DFT (r2SCAN) predicts that the MoTc2Si (2 1 0) surface (space group P4_2/mmc, tetragonal) has a work function φ of 4.63 eV.

DFT (r2SCAN) gives the vanadium(IV) oxide (1 1 0) surface (space group Pbcn, orthorhombic) a work function φ of 5.58 eV. When VO2 (P21/c) is measured, the work function is 4.81 eV.

DFT (r2SCAN) gives the LaInBi2 (1 1 -2) surface (space group P2_1/m, monoclinic) a work function φ of 3.91 eV.

DFT (r2SCAN) gives the Ta3WOs (1 1 0) surface (space group I4mm, tetragonal) a work function φ of 4.70 eV.